According to DFT (r2SCAN), Nb2SiP2 (Pmmn) has an atomic volume of 15.5 Å3/atom.
At the DFT (r2SCAN) level, the ScTi₅N₄(130) surface (Pmmm) shows an E_vac − E_F of 3.15 eV.
At the hybrid DFT (HSE06) level, CaHg₂Cl₆ (P4₂/mnm) shows a calculated minimum direct energy gap of 3.19 eV.
According to DFT (r2SCAN), Ce2Be17 (R-3m) has an incompressibility of 107 GPa.
According to hybrid DFT (HSE06), Na₃VSe₄ (P-42₁c) has a calculated minimum direct energy gap of 1.47 eV.
At the r2SCAN+rVV10 level, molybdenum sulfide selenide (P-3m1) shows an elastic shear modulus of 29 GPa and a Young's modulus E of 74 GPa.
At the DFT (r2SCAN) level, Nb4MoC5 (I4/m) shows an incompressibility of 316 GPa.
According to DFT (r2SCAN), Al₂TiV₃O₈ (R-3m) has a formation energy per atom of -2.90 eV/atom.